Simulation summary

Q: What does r2SCAN give for a defect pair of Ti incorporated on the Si sublattice and Si on the C site in 4H-carborundum (4H polytype, charge +3, Cs symmetry) (remark: the ground state's spin is unsure)?
A: The ⟨d(Si–C)⟩ over 3 C neighbors of the defect Si is 1.856 angstrom and the net spin magnetic moment is 1 μ_B.